monoclinic Hg₂SO₄ (P2/c, no. 13), -0.8% [010] uniaxial strain | r²SCAN+D3(BJ) | calculated E_gap: 2.31 eV
rhombohedral InBi₂Te₄ (R3m, no. 160), R3m ordering, 10% unlike pairs | PET-OMat-S (machine-learned potential) (remark: doubtful: it includes the strain energy of another functional's geometry) | E_f: -0.22 eV per atom
MnNiGa4 (P4/mmm) | SCAN (remark: doubtful: it includes the strain energy of another functional's geometry) | E_f: -0.22 eV per atom
orthorhombic Cs₂MgPb (Cmcm, no. 63) | r2SCAN | elastic-constant Debye temperature TD: 96.79 K
tetragonal Pb₃HgTe₄ (P4/mmm, no. 123) | r2SCAN | volume per atom: 33.4 Å³/atom
Cd3PbSeTe3 (P3m1) | LDA | harmonic mean of the directional hole effective masses: 0.333 m_e
monoclinic BiO₂ (C2/c, no. 15), +3% (100) biaxial strain, out-of-plane dimension fixed | r2SCAN (remark: doubtful) | harmonic mean of the directional hole effective masses: 2.493 m_e
C6H4S4 (P21/c) | HSE06+D3(BJ) | calculated E_gap: 2.22 eV
Hf3Co2Cu3 (P-62m) | SevenNet-0 (machine-learned potential) (remark: doubtful: it relaxed to a cell whose proportions differ from the given one's by over 8%) | E_f: -0.26 eV per atom
hexagonal Ti₄SnSiC₂ (P6̄m2, no. 187), +0.5% [112̄0] uniaxial strain | PBEsol | average DOS within approximately ±0.2 eV of the Fermi level: 0.401 states/eV per atom | elastic strain energy: 0.234 meV per atom | uniaxial stress σ (positive in tension): 1.227 GPa
In3As2Sb (P-3m1) | AM05 (remark: doubtful: it includes the strain energy of another functional's geometry) | E_f: -0.05 eV per atom
BAl3As2P2 (Pm) | r2SCAN | effective mass of electrons: 0.36 m_e